Computed values

At the HSE06 ΔSCF on r2SCAN+rVV10 geometries level, a surface Zr atom (bonded to 6 O, and to O of the adsorbate; 1.1 Å below the adsorbate-free surface's top heavy atom; one of 3 alike) beside reacted Ti(OiPr)4 (split into C9H21O3Ti (on O and Zr) and C3H7O (on Zr)) on clean m-ZrO$_2$($\bar{1}$11) (coverage 0.56 per nm²) (remark: its lab check passed, but had no case like this; its calibration, in a metal, may not carry over; other products may be lower; less sure for a transition metal in a compound) shows a Zr 3d5/2 core ionization energy (relative to the vacuum level of the surface with no adsorbate, calibrated using one experimental peak) of 186.73 eV.